DFT results

* TaN (tantalum(III) nitride) in P-6m2, no. 187, random distribution of Cl on the N sublattice, N-site fraction 24%, overall site fraction 11.8/100: DFT-PBEsol (remark: the lattice partly rebuilt itself on relaxing; a cell changed shape, which a film might not allow; not fully relaxed) typical spacing from one chlorine atom to the closest other chlorine atom 2.91 angstrom, typical separation of Cl from its nearest N neighbour 2.95 angstrom, typical separation of Cl from its nearest Ta neighbour 2.39 angstrom, typical spacing from one nitrogen atom to the closest other nitrogen atom 2.90 angstrom, typical separation of N from its nearest Ta neighbour 2.19 angstrom, typical spacing from one tantalum atom to the closest other tantalum atom 2.83 angstrom
* TiC (titanium(IV) carbide) in Fm-3m, no. 225, random distribution of Cl on the C sublattice, C-site fraction 12%, overall site fraction 5.8/100: DFT-PBEsol typical spacing from one chlorine atom to the closest other chlorine atom 2.99 angstrom, typical separation of Cl from its nearest C neighbour 3.05 angstrom, typical separation of Cl from its nearest Ti neighbour 2.28 angstrom, typical spacing from one carbon atom to the closest other carbon atom 3.05 angstrom, typical separation of C from its nearest Ti neighbour 2.03 angstrom, typical spacing from one titanium atom to the closest other titanium atom 2.91 angstrom